DFT results

[r2SCAN] Al8Mn4Y in No. 139, (100)-oriented surface, outermost layer Al, subsurface Al and 4 Mn and, on the other side, outermost layer YAl4, subsurface Al: surface energy averaged over both terminations = 1.55 J/m², azimuthally averaged mean surface stress (tensile > 0) = 0.3 N/m
[r2SCAN] TaTiO4 in No. 65, (110)-oriented surface, outermost layer O, subsurface Ti and, on the other side, outermost layer O, subsurface Ta: surface energy averaged over both terminations = 1.25 J/m², azimuthally averaged mean surface stress (tensile > 0) = 0.9 N/m
[r2SCAN] Cu8O7 in No. 8, (100)-oriented surface, outermost layer O, subsurface O and Cu and, on the other side, outermost layer O, subsurface O and 4 Cu: surface energy averaged over both terminations = 0.84 J/m², azimuthally averaged mean surface stress (tensile > 0) = 0.1 N/m
[r2SCAN] Pt3NiY2Ge4 in No. 115, (001)-oriented surface, outermost layer a half layer of Pt, subsurface Y and, on the other side, outermost layer a half layer of Pt, subsurface 2 Ge: surface energy averaged over both terminations = 1.49 J/m², azimuthally averaged mean surface stress (tensile > 0) = 1.7 N/m
[r²SCAN+rVV10] BiCa2Ba2SbS in No. 107, (101)-oriented surface, outermost layer CaS, subsurface Ba and Sb and, on the other side, outermost layer Ba, subsurface Bi: surface energy averaged over both terminations = 0.67 J/m², azimuthally averaged mean surface stress (tensile > 0) = 0.5 N/m
[r2SCAN] Y2IrIn8 in P4/mmm, (100) surface, ending in 5 In over Y2IrIn3 and, on the other side, ending in Y2IrIn3 over 5 In: surface energy averaged over both terminations = 0.92 J/m², azimuthally averaged mean surface stress (tensile > 0) = 1.8 N/m
[r2SCAN] Sr2PtCuP2 in P-6m2, (10-11) surface, ending in Sr over Pt and, on the other side, ending in Cu over P: surface energy averaged over both terminations = 0.97 J/m², azimuthally averaged mean surface stress (tensile > 0) = 0.3 N/m
[r²SCAN+rVV10] Cr2ZnTe4 in No. 227, (110)-oriented surface, outermost layer Te, subsurface Cr and, on the other side, outermost layer ZnCrTe2, subsurface Te: surface energy averaged over both terminations = 0.73 J/m², azimuthally averaged mean surface stress (tensile > 0) = 0.3 N/m
[r²SCAN+rVV10] MgCdTe2 in Pm, (10-1) surface, ending in half a plane of Cd over Te and, on the other side, ending in half a plane of Cd over 2 Te: surface energy averaged over both terminations = 0.36 J/m², unoccupied surface-state position below the conduction band edge = 0.25 eV, azimuthally averaged mean surface stress (tensile > 0) = 0.1 N/m
[r2SCAN] AgGaSeS in Cc, (11-1) surface, ending in Ag over S and, on the other side, ending in Se over Ga: surface energy averaged over both terminations = 0.40 J/m², azimuthally averaged mean surface stress (tensile > 0) = 0.0 N/m
[r2SCAN] Ni7B3 in No. 186, (10-11)-oriented surface, outermost layer B, subsurface 3 Ni and 2 Ni and, on the other side, outermost layer Ni, subsurface Ni4B2: surface energy averaged over both terminations = 2.50 J/m², azimuthally averaged mean surface stress (tensile > 0) = 2.0 N/m
[r2SCAN] Zn7Nb6 in No. 166, (10-11)-oriented surface, outermost layer a half layer of Nb, subsurface 2 Zn and, on the other side, outermost layer a half layer of Nb, subsurface Nb and Zn: surface energy averaged over both terminations = 2.21 J/m², azimuthally averaged mean surface stress (tensile > 0) = 1.8 N/m
[r2SCAN] Ir2NbTi in No. 123, (100)-oriented surface, outermost layer TiNb, subsurface 2 Ir and, on the other side, outermost layer 2 Ir, subsurface TiNb: surface energy averaged over both terminations = 2.86 J/m², azimuthally averaged mean surface stress (tensile > 0) = 2.5 N/m
[r2SCAN] Zn4Th in No. 139, (001)-oriented surface, outermost layer a half layer of Zn, subsurface Th and, on the other side, outermost layer a half layer of Zn, subsurface 2 Zn: surface energy averaged over both terminations = 1.54 J/m², azimuthally averaged mean surface stress (tensile > 0) = 0.3 N/m
[r2SCAN] tetragonal Fe3B in I-4, (101) surface, ending in 2 Fe over FeB and, on the other side, ending in B over Fe: surface energy averaged over both terminations = 2.61 J/m², azimuthally averaged mean surface stress (tensile > 0) = 2.6 N/m
[r2SCAN] Ni6MnGe in No. 123, (001)-oriented surface, outermost layer MnNi2Ge, subsurface 4 Ni and, on the other side, outermost layer 4 Ni, subsurface MnNi2Ge: surface energy averaged over both terminations = 2.30 J/m², azimuthally averaged mean surface stress (tensile > 0) = 2.0 N/m
[r2SCAN] Al8Fe4Zr in No. 139, (100)-oriented surface, outermost layer ZrAl4, subsurface Al and, on the other side, outermost layer Al, subsurface Al and 4 Fe: surface energy averaged over both terminations = 1.76 J/m², azimuthally averaged mean surface stress (tensile > 0) = 1.7 N/m
[r2SCAN] Zn2Ta in No. 194, (10-10)-oriented surface, outermost layer 2 Zn, subsurface 2 Zn and Ta2Zn and, on the other side, outermost layer 2 Zn, subsurface Ta2Zn: surface energy averaged over both terminations = 2.19 J/m², azimuthally averaged mean surface stress (tensile > 0) = 2.2 N/m
[r2SCAN] TiRu2Ge in No. 225, (111)-oriented surface, outermost layer a half layer of Ru, subsurface Ti and, on the other side, outermost layer a half layer of Ru, subsurface Ge: surface energy averaged over both terminations = 2.95 J/m², azimuthally averaged mean surface stress (tensile > 0) = 2.3 N/m
[r2SCAN] Al5Ir2 in No. 194, (10-10)-oriented surface, outermost layer 2 Al, subsurface Al and, on the other side, outermost layer Al, subsurface 2 Ir: surface energy averaged over both terminations = 1.62 J/m², azimuthally averaged mean surface stress (tensile > 0) = 2.4 N/m
[r2SCAN] dhcp La in P63/mmc, (0001) surface, ending in La over La: surface energy averaged over both terminations = 0.74 J/m², azimuthally averaged mean surface stress (tensile > 0) = 0.6 N/m
[r2SCAN] Ni3La2 in No. 64, (001)-oriented surface, outermost layer Ni, subsurface La and, on the other side, outermost layer La, subsurface 2 Ni: surface energy averaged over both terminations = 1.19 J/m², azimuthally averaged mean surface stress (tensile > 0) = 1.8 N/m
[r2SCAN] Cu4NiY in No. 187, (0001)-oriented surface, outermost layer YNiCu, subsurface 3 Cu and, on the other side, outermost layer 3 Cu, subsurface YNiCu: surface energy averaged over both terminations = 1.70 J/m², azimuthally averaged mean surface stress (tensile > 0) = 1.2 N/m
[r2SCAN] Al8Fe4La in No. 139, (101)-oriented surface, outermost layer LaFe2Al2, subsurface Al and, on the other side, outermost layer Al, subsurface Al and Fe2Al2: surface energy averaged over both terminations = 1.68 J/m², azimuthally averaged mean surface stress (tensile > 0) = 1.1 N/m